First-principles data

At the DFT (r2SCAN) level, an O atom (bonded to 1 Ga and 3 Zn; 2.98 Å from the defect) at interstitial H (charge -1; as H on metal; nearest metals Zn at 1.7 Å, In at 1.8 Å, Zn at 2.9 Å, Ga at 3.2 Å and In at 3.4 Å) in a-InGaZnO$_4$ (cooling rate 270 K/ps) (remark: such values missed their lab check; a learned potential made the glass; usually not the lowest form at this charge; includes a lasting rearrangement of the glass; the sign means little, as η is near 1) shows a ¹⁷O quadrupolar coupling constant C_Q of 2.80 MHz and a η$_Q$ of 0.92.